With HSE06, we obtain for MoSi2C3 in P3m1 a lowest optical phonon at the zone centre (negative if imaginary) of 136.8 cm⁻¹.
Calculations on InNi2Fe2 in R-3m with PBEsol yield a lowest optical phonon at the zone centre (negative if imaginary) of 147.9 cm⁻¹.